Simulation summary

VSe₂ (space group R3̄m) was studied in r2SCAN+rVV10, where its unscreened plasma energy of free electrons equals 1.59 eV, its least unscreened plasma energy over polarisations equals 0.22 eV, its lowest plasmon equals 6.92 eV, its sunlight absorbed by an opaque piece equals 58 %, its daylight through a 10 nm film equals 44 % and its width of hyperbolic range equals 0.00 eV. GaRuSr (space group P4/nmm) was studied in r²SCAN, where its unscreened plasma energy of free electrons equals 3.15 eV, its least unscreened plasma energy over polarisations equals 2.39 eV, its lowest plasmon equals 11.82 eV, its interband onset equals 0.32 eV, its sunlight absorbed by an opaque piece equals 57 % and its daylight through a 10 nm film equals 31 %. Ba2IrCu (space group Amm2) was studied in r²SCAN, where its unscreened plasma energy of free electrons equals 1.67 eV, its least unscreened plasma energy over polarisations equals 1.13 eV, its lowest plasmon equals 7.66 eV, its sunlight absorbed by an opaque piece equals 52 %, its daylight through a 10 nm film equals 32 % and its width of hyperbolic range equals 0.00 eV. Within r²SCAN, HfZnGe2 (space group P4/nmm) is found to have a unscreened plasma energy of free electrons of 3.10 eV, a least unscreened plasma energy over polarisations of 1.85 eV, a lowest plasmon of 18.52 eV, a sunlight absorbed by an opaque piece of 42 %, a daylight through a 10 nm film of 19 % and a width of hyperbolic range of 0.00 eV. Within r2SCAN+rVV10, Sn₂InGeTe₄ (space group P2/m) is found to have a unscreened plasma energy of free electrons of 3.43 eV, a least unscreened plasma energy over polarisations of 3.33 eV, a lowest plasmon of 14.97 eV, a plasmonic quality −ε1/ε2 at 633 nm of 0.28, a sunlight absorbed by an opaque piece of 34 % and a daylight through a 10 nm film of 12 %. Within r2SCAN+rVV10, Au₂BaSiTe₄ (space group I4̄2m) is found to have a unscreened plasma energy of free electrons of 1.51 eV, a least unscreened plasma energy over polarisations of 0.93 eV, a lowest plasmon of 12.89 eV, an interband onset of 0.53 eV, a sunlight absorbed by an opaque piece of 64 % and a daylight through a 10 nm film of 34 %. Ti6ZnTe2 (space group P-62m) was studied in r²SCAN, where its unscreened plasma energy of free electrons equals 1.55 eV, its least unscreened plasma energy over polarisations equals 1.33 eV, its lowest plasmon equals 17.60 eV, its plasmonic quality −ε1/ε2 at 633 nm equals 0.01, its sunlight absorbed by an opaque piece equals 43 % and its daylight through a 10 nm film equals 25 %. Within r²SCAN, VTa₂ (space group Cmcm) is found to have a unscreened plasma energy of free electrons of 2.66 eV, a least unscreened plasma energy over polarisations of 2.10 eV, a lowest plasmon of 21.86 eV, a sunlight absorbed by an opaque piece of 38 %, a daylight through a 10 nm film of 11 % and a width of hyperbolic range of 0.00 eV.